When Fe2CoNi in P4/mmm, No. 123 is calculated with rVV10, the net spin moment is 1.9 μB per atom. We ran DFT-PBE on MgFeO2 in Pmmm, No. 47 and found that its net spin moment is 0.0 μB per atom. When Mn3Ge in Pm-3n, No. 223 (+1% axial strain in the [001] direction) is calculated with DFT-PBEsol, the net spin moment is 0.6 μB per atom. Experimentally, unstrained Mn3Ge (D0_22, I4/mmm) has a saturation moment per atom of 0.23 μB (298 K, composition Mn3.4Ge). We ran DFT-PBE on Sr2IrO2S2 in Imm2, No. 44 and found that its net spin moment is 0.0 μB per atom. We ran DFT-PBEsol on layered perovskite K2MnF4 and found that its net spin moment is 0.7 μB per atom. When CoAl in R-3m, No. 166 is calculated with WC, the net spin moment is 0.3 μB per atom. When CoNi2Cu2 in R3m, No. 160 ((0001)-plane biaxial strain: -1.5%) is calculated with DFT-r2SCAN, the net spin moment is 0.6 μB per atom. We ran LDA (VWN) on tetragonal SrRuO3 in I4/mcm, No. 140 ((110)-plane biaxial strain: +1.5%) and found that its net spin moment is 0.3 μB per atom. As measured, unstrained SrRuO3 (Pnma) has a saturation moment per atom of 0.32 μB. We ran WC on InVTe4 in P-6m2, No. 187 and found that its net spin moment is 0.2 μB per atom. We ran DFT-PBE on NaLiFe4O6 in P-3m1, No. 164 and found that its net spin moment is 1.5 μB per atom. When FeTe2 in P-3m1, No. 164 is calculated with rev-vdW-DF2 (remark: not the ground state), the net spin moment is 0.3 μB per atom. We ran DFT-PBEsol on Heusler FeNi2Si and found that its net spin moment is 0.8 μB per atom.